Calculated properties

- TaIrSr2O6 [C2/m, No. 12]: r2SCAN meta-GGA main component Vzz of the EFG tensor at Ir -0.67 ×10²¹ V/m², η of the EFG at Ir 0.10
- Ir3MnLa2Si4 [P-4m2, No. 115]: r2SCAN meta-GGA main component Vzz of the EFG tensor at Mn -0.67 ×10²¹ V/m², η of the EFG at Mn 0.63